DFT (r2SCAN) run on Hf2IrAl3 (P63/mmc) finished: unsigned on-site spin magnetic moment (Hf, w/ SOC) = 0.25 Bohr magnetons, total spin mag. moment incl. SO coupling = 0.95 μB per formula unit
r²SCAN+rVV10 run on CaLa2GaN (P4/mmm) finished: abs. cross section per particle volume (small sphere in water, 400–700 nm) = 20 μm²/μm³, abs. cross section per particle volume (small sphere in water, 700–1350 nm) = 5.9 μm²/μm³
DFT (r2SCAN) run on Zr2Ru12P7 (P-6) finished: bare intraband plasma frequency ħω_p = 1.60 eV, minimum principal-axis bare plasma energy ħω_p,min = 0.86 eV, lowest bulk plasmon energy = 22.88 eV, percentage of solar radiation absorbed by an opaque slab = 45 %, visible transmittance T_vis at a film thickness of 10 nm = 16 %, spectral extent of optical hyperbolicity = 0.00 eV
DFT (r2SCAN) run on TaNbPdPt (P4mm) (remark: metallic, and in good metals electrons carry most of the heat) finished: bulk/shear modulus ratio = 3.57, compressional wave velocity = 4.62 km/s, shear wave velocity = 2.09 km/s, mean sound speed = 2.35 km/s, θD = 274 K, amorphous limit of the lattice thermal conductivity = 0.75 W/m·K
r²SCAN+rVV10 run on KPdH2Cl8 (P-1) finished: volume per atom = 23 A^3/atom
r²SCAN+rVV10 run on Tl2SrSe2 (R-3m) finished: EFG Vzz (Tl) = -6.09 ×10²¹ V/m², Tl-site field-gradient asymmetry parameter = 0.00, EFG Vzz (Sr) = 0.36 ×10²¹ V/m², Sr-site field-gradient asymmetry parameter = 0.00, magnitude of the Sr quadrupole coupling constant = 2.68 MHz, highest zero-field quadrupole resonance frequency of the Sr nuclei = 0.447 MHz
DFT (r2SCAN) run on NbVO5 (Pnma) finished: EFG Vzz (Nb) = 0.58 ×10²¹ V/m², Nb-site field-gradient asymmetry parameter = 0.53, magnitude of the Nb quadrupole coupling constant = 4.49 MHz, highest zero-field quadrupole resonance frequency of the Nb nuclei = 0.732 MHz, EFG Vzz (V) = -1.02 ×10²¹ V/m², V-site field-gradient asymmetry parameter = 0.49
DFT (r2SCAN) run on Sr6Nb2O11 (P1) finished: modulus of rigidity = 49.2 GPa, E-modulus = 127 GPa, Poisson coefficient = 0.29, calculated density = 5.03 g cm⁻³, hydrostatic bulk modulus = 98.3 GPa, universal elastic anisotropy index = 0.15
DFT (r2SCAN) run on YMg14Mn (Amm2) finished: EFG Vzz (Y) = 3.23 ×10²¹ V/m², Y-site field-gradient asymmetry parameter = 0.37, EFG Vzz (Mn) = -2.36 ×10²¹ V/m², Mn-site field-gradient asymmetry parameter = 0.11, magnitude of the Mn quadrupole coupling constant = 18.8 MHz, highest zero-field quadrupole resonance frequency of the Mn nuclei = 5.62 MHz
r²SCAN+U run on Na2PuSnCl8 (P2/m) finished: Cl 3p orbital occupancy per atom = 5.5, occupied Cl 3p band center relative to the valence band maximum = -3.12 eV
r²SCAN+rVV10 shifted to the HSE06 gap run on Tl2AsOF5 (I4mm) finished: long-wavelength index of refraction = 1.75, electronic dielectric constant = 3.07, index of refraction at 589 nm = 1.79, Δn (long-wavelength limit) = 0.029, double refraction for 589 nm light = 0.037, Abbe no. = 32
DFT (r2SCAN) run on La3Ti2N6 (I4/mmm) finished: mean La Bader volume = 18.9 Å^3, mean Ti Bader volume = 8.0 Å^3, mean N Bader volume = 14.6 Å^3